Calculated properties

LiCuS (#194) | RPA@r2SCAN | heat of formation -0.9 eV/atom
LaPd4Zn (Cmmm), -1.5% biaxial strain in the (100) plane | r2SCAN | maximum first-shell Zn–neighbour separation r$_{max}$ 2.607 angstrom | strain component in the direction normal to (100) 1.586 %